Simulation summary

When Se on Si's site next to Sn on Si's site in diamond cubic Si [Fd-3m] (in its lowest form at each charge) is calculated with r2SCAN, the transition level above valence band (+2/+1) is 0.27 eV, the pressure coefficient of the transition level's height above the valence band (+2/+1) is -4 meV/GPa and the pressure coefficient of the transition level's depth below the conduction band (+2/+1) is -14 meV/GPa.
When B in an interstitial site at the commensurate MoSi<sub>2</sub>(110)/TiN(111) interface, MoSi<sub>2</sub> in its tetragonal form and TiN with Ti termination (one solute atom per 0.71 nm², matched at 4:9 surface cells, rotated by 0.1°, TiN strained by 0.9% and 0.6%) is calculated with r2SCAN (remark: not checked against measurements; an idealized interface, with no sites tried inside the TiN), the segregation energy from an interstitial site in bulk MoSi2 (negative if bound) (most stable site) is -1.53 eV.